DFT results

Within RPA@r2SCAN, Mg2In3GaO8 [No. 166] is found to have a formation energy of -2.21 eV per atom.

Within SOGGA11, KAlSnO4 [I-4] is found to have an electron effective mass of 0.57 electron masses.

Within DFT-PBEsol, Na2HgSiS4 [No. 121] (-4.5% [110] uniaxial strain) is found to have an energy relative to the unstrained cell of 9.818 meV/atom and a uniaxial stress, positive in tension of -2.904 GPa.

Within PBEsol0+SOC, Cu2In2STe3 [No. 5] is found to have a computed band gap of 1.46 eV.